Task: estimate the r2SCAN meta-GGA result for an O atom (bonded to 2 Ga and 2 Zn; 3.95 Å from the defect) at an O vacancy (charge 0; the missing O was bonded to 2 In, 1 Ga and 1 Zn; nearest metals Zn at 1.8 Å, In at 1.9 Å, In at 2.7 Å, Ga at 3.3 Å and Ga at 3.5 Å) in amorphous InGaZnO4 generated with a cooling rate of 270 K/ps (remark: not checked against measurements; a learned potential made the glass; includes a lasting rearrangement of the glass; with the core hole its sign may differ).
Answer: initial-state O 1s binding-energy shift (relative to its element's mean in the defect-free film) 0.38 eV and initial-state O 1s binding-energy shift (relative to the same atom without the defect) -0.13 eV